DFT results

- Sc7Te10 (P21/m): r2SCAN+rVV10 shear modulus G 25 GPa, E 61 GPa
- La<sub>4</sub>AlN<sub>3</sub> (P4/nmm, #129): r²SCAN shear modulus G 43 GPa, E 108 GPa
- K<sub>3</sub>VS<sub>4</sub> (potassium tetrathiovanadate) (Pnma, #62): r2SCAN+rVV10 shear modulus G 11 GPa, E 28 GPa
- Ni2InAl (Fm-3m): r²SCAN shear modulus G 48 GPa, E 130 GPa